At the DFT (PBEsol) level, a neutral oxygen monovacancy (5-fold site) in Ba2LaCu3O6 (barium lanthanum copper oxide) (space group P4/mmm, #123) (24-atom cell) (remark: doubtful) shows a near-Fermi-level density of states (DOS, window half-width ≈ 0.4 eV) of 0.245 states/eV per atom.